Simulation summary

| crystal | symmetry | expt. | method | remark | net spin moment [μ_B/atom] |
|---|---|---|---|---|---|
| titanium nickel arsenide TiNiAs | Pnma | - | DFT-r2SCAN | - | 0.0 |
| CaPb7 | Fm-3m | - | DFT-r2SCAN | - | 0.0 |
| scandium hafnium oxide Sc$_2$HfO$_5$ | Pnma | - | DFT-HSE06 | - | 0.0 |
| MnAlGe | Imm2 | MnAlGe (Cu2Sb type, P4/nmm): saturation moment per atom 0.567 μB | DFT-r2SCAN | - | 0.0 |
| Ba2CaMoO6 | Fm-3m | - | DFT-r2SCAN | - | 0.0 |
| paraguanajuatite (Bi$_2$Se$_3$) | - | - | r2SCAN+D4 | - | 0.0 |
| GdIrIn intermetallic | P-62m | - | r2SCAN+rVV10 | - | 0.0 |
| pyrite-type FeTe$_2$ | - | - | DFT-PBEsol | - | 0.0 |
| titanium niobium nitride Ti$_7$NbN$_8$ | Fm-3m | - | r2SCAN+rVV10 | - | 0.0 |
| Tb3NiSi2 | Pnma | - | DFT-r2SCAN | 4f moments left out; the magnetic order is undecided | 0.1 |
| Fe5Ni4 | I4/mmm | - | DFT-r2SCAN | - | 1.9 |
| strontium zinc oxide Sr$_6$Zn$_2$O | P2$_1$/c | - | r2SCAN+rVV10 | - | 0.0 |